In2Te (C2/m), (001) surface, 18.5 Å film
functional: hybrid DFT (HSE06)
remark: doubtful: it includes the strain energy of another functional's geometry
surface energy: 0.01 J/m²